{"formula": "N solute at the Σ11 (332)/[1-10] symmetrical tilt grain boundary of bcc Mo", "case": "optimal segregation site, A = 0.93 nm² per solute atom", "xc": "r2SCAN", "solute-to-nearest-Mo distance for the N solute [Å]": 2.07, "Bader charge of solute N [e]": -1.53, "atomic volume of the N solute (Voronoi) [Å^3]": 9.9}